Simulation summary

clean W(110) surface, MoCl5 adsorbed on a full inhibitor layer of methanethiol (bound by MeSH → CH3S* + ½ H2; 8.1 per nm²), 1.48 nm² of surface per supercell
functional: r2SCAN+rVV10
remark: not checked against measurements; the adsorbed precursor is ionized, so this holds only at about one per cell
molecular adsorption energy (negative if bound): -2.47 eV

non-crystalline In–Ga–Zn oxide with [In]:[Ga]:[Zn] = 1:1:4, O atom (bonded to 1 In and 3 Zn; 3.90 Å from the defect) at interstitial H (charge -1; as H on metal; nearest metals In at 1.8 Å, In at 2.0 Å, Zn at 3.0 Å, Zn at 3.0 Å and Zn at 3.2 Å)
functional: HSE06 on r2SCAN geometries
remark: such values missed their lab check; a learned potential made the glass; usually not the lowest form at this charge; includes a lasting rearrangement of the glass
electric quadrupole coupling constant C_Q of the O-17 nucleus: 2.62 MHz

*CCHCHCHCHO + *O → *CCHCHCHCO + *OH on Rh(211)
functional: rev-vdW-DF2
d(C–H) at the transition state for the bond being cleaved: 1.41 Å
hydrogen-oxygen distance in the activated complex (bond being formed): 1.19 Å
absolute value of the transition-state imaginary frequency, frozen slab: 1411 1/cm
Bader charge on the adsorbate in the transition state (net): -1.29 e
ZPVE correction to the forward barrier height: -0.17 eV

chlorine substituting for oxygen in amorphous Ga2O3, averaged over sites, EF = CBM, ½Cl2 and ½O2 references
functional: HISS
remark: a learned potential made the glass; not checked against measurements
formation energy at charge +1: 4.17 eV
formation energy at charge -1: 3.34 eV

O-vacancy defect near the interface of an amorphous HfO2 film on amorphous In3GaZn2O8, 2.9 Å into the amorphous In3GaZn2O8 from interface 1, total charge +1, reaction: H in the O vacancy → the vacancy + H on a nearby anion
functional: HISS + transition-state theory with a kT/h prefactor
remark: one path at one site in one model; not checked against measurements
log10(k_forward [s⁻¹]), ZPE included, at 125 °C: -4.2
log10(k_forward [s⁻¹]), ZPE included, at 400 °C: 3.0

a-SiO2 with OH:Si = 1:6 (Si36O75H6 cell), one NH3 molecule, static, min.-energy site, 1 cell, d(center–nearest atom) = 2.52 Å in pristine glass, min. contact d(N···H) = 1.65 Å
functional: r2SCAN+rVV10
remark: the glass is a bond-switching model
7th highest harmonic frequency of the guest (host atoms fixed): 510 1/cm
8th highest harmonic frequency of the guest (host atoms fixed): 480 1/cm
9th highest harmonic frequency of the guest (host atoms fixed): 240 1/cm
10th highest harmonic frequency of the guest (host atoms fixed): 200 1/cm
11th highest harmonic frequency of the guest (host atoms fixed): 180 1/cm
12th highest harmonic frequency of the guest (host atoms fixed): 160 1/cm

amorphous SiO2 with 4.1 OH per 100 Å² of surface, tricarbonyl(trimethylenemethane)ruthenium adsorbed on a full inhibitor layer of 2,2,6,6-tetramethyl-3,5-heptanedione (enol) (bound by Hthd + OH* → C11H19O2* + H2O; 1.4 per nm²), less one molecule per cell,, 1.45 nm² of surface per supercell
functional: transition-state theory on HSE06-D3(BJ)//r2SCAN+rVV10
remark: not checked against measurements; one patch of a glass that a learned potential made; the slab has a lower form; with estimated vibrations
molecular desorption activation energy from the local Arrhenius slope at 250 °C: 0.73 eV
decadic logarithm of the molecular desorption rate constant in s⁻¹ at 150 °C: 8.8
decadic logarithm of the molecular desorption rate constant in s⁻¹ at 250 °C: 10.5
decadic logarithm of the molecular desorption rate constant in s⁻¹ at 350 °C: 11.6

protolytic elimination of CH4 from Zn(CH3)2 + N2H4 to form Zn(NH2NH)(CH3) in the gas phase
functional: r2SCAN-D4//ωB97X-D3(BJ)
remark: the same calculation in ωB97M-V missed its lab check on activation energies
enthalpy of the singlet transition state relative to the separated reactants at 298 K: 84.6 kJ mol⁻¹

surface reaction CH3CC* → CH2CC* + H* on the Si-terminated PtSi(011) surface (axes b < a < c)
functional: rev-vdW-DF2
remark: this method missed its lab check
transition-state energy relative to the adsorbed reactant: 1.23 eV

gas-phase ligand exchange IrCp(CO)2 + AlH3 → IrH(CO)2 + AlH2Cp
functional: PW6B95-D3(BJ) on a saddle from the learned potential OrbMol-v2
remark: not checked against measurements; DFT didn't confirm this saddle
relative electronic energy of the singlet TS for step 2 of 2 (separated reactants taken as zero): -39.9 kJ mol⁻¹

ordered Sc0.125Al0.875N in Cm, monoclinic, Fe replacing Sc (Fe_Sc), chemically ordered alloy, growth conditions giving the lowest formation energy, Δμ(Fe) = 0 eV, Δμ(Sc) = -3.33 eV with respect to elemental Fe and Sc
functional: r2SCAN with HSE06 band edges
remark: the host itself is unstable; the chemical potentials are unsure; not checked against measurements
E_form at the VBM (q = +2): -1.86 eV
E_form at the VBM (q = +1): -1.20 eV
E_form at the VBM (q = 0): -0.01 eV
E_form at the VBM (q = -1): 3.91 eV
E_form at the VBM (q = -2): 9.52 eV
defect formation energy at mid-gap: -0.01 eV

amorphous In-Ga-Zn oxide (In:Ga:Zn = 2:1:2), O vacancy (charge +1; the missing O was bonded to 2 In, 1 Ga and 1 Zn; nearest metals Ga at 1.8 Å, Zn at 1.9 Å, In at 2.7 Å, In at 2.7 Å and Zn at 3.3 Å)
functional: r2SCAN
remark: not checked against measurements; a learned potential made the glass; this form is never the stable one in HSE06
rms EPR linewidth ΔB_rms (whole pattern, In, Ga and H hyperfine structure): 38.9 mT
residual In, Ga and H hyperfine-induced ESR width without the dominant nucleus (SD of the full spectrum about its centre): 10.8 mT
participation ratio (PR) of the spin density as a fraction of a roughly 160-atom cell: 0.057

Al(C2H5)Cl(ads) → Al(C2H5)(ads) + Cl(ads) on CoAl(110) with mixed Al/Co termination
functional: r2SCAN+rVV10//rev-vdW-DF2
remark: the same calculation in rev-vdW-DF2 missed its lab check; the slab's lower magnetic state isn't used
transition-state energy relative to the adsorbed reactant: 0.13 eV

Bi-doped SiGe (F-43m, 6.25% of Ge sites substituted, 1.5×10²¹ cm⁻³), ordered alloy, neutral dopants in a periodic supercell, undoped r2SCAN lattice parameters, without SOC
functional: LAK on r2SCAN geometries
remark: not checked against measurements
undoped-host L-valley offset EL − Ec: 0.450 eV
L-valley energy shift with respect to the CB edge due to doping: 0.040 eV

a-Al2O3 functionalized with OH at 7.2 groups/nm², C atom (bonded to O and 2 C; C-O 1.25 Å, C-C 1.39 to 1.54 Å) of intact adsorbed hexafluoroacetylacetone (enol), 0.90 nm⁻² coverage
functional: HSE06 ΔSCF on r2SCAN+rVV10 geometries
remark: its lab check passed, but had no case like this; one small patch, and a learned potential made the glass; the surface is metastable, as it has a lower form; less sure, as electrons probably drifted into a level that the hole pulls down
C 1s core-electron binding energy (CEBE) from the adsorbate-free substrate's vacuum level on a scale anchored to one measured line: 293.38 eV

non-crystalline In–Ga–Zn oxide with [In]:[Ga]:[Zn] = 1:1:2, Zn atom (bonded to 4 O; 3.74 Å from the defect) at interstitial H (charge -1; as H on metal; nearest metals Zn at 1.7 Å, Ga at 1.7 Å, Zn at 2.9 Å, Zn at 3.0 Å and In at 3.3 Å)
functional: HSE06 on r2SCAN geometries
remark: such values missed their lab check; a learned potential made the glass; usually not the lowest form at this charge; includes a lasting rearrangement of the glass
⁶⁷Zn quadrupolar coupling constant C_Q: -16.1 MHz